Formula; System; Theory; Remark; O 1s core-level binding energy (CLBE, from the surface's pre-adsorption vacuum level, aligned to one measured peak) [eV]; O 1s BE shift from the substrate signal [eV]
α-cristobalite SiO2(101) slab with single (Q3) silanols at a coverage of 4.9 nm⁻²; "surface O atom (bonded to Si, and to Mn of the adsorbate; 0.4 Å below the adsorbate-free surface's top heavy atom) beside the adsorbed product of the step O-Mn(EtCp)* + H2O → O-Mn(OH)* + EtCpH (earlier: Mn(EtCp)2 binds at O-H and loses EtCp as EtCpH), surface concentration Γ = 0.61 nm⁻²"; PBEsol ΔSCF on r2SCAN+rVV10 geometries; "its lab check passed, but had no case like this; the product may have lower forms"; 536.66; -1.28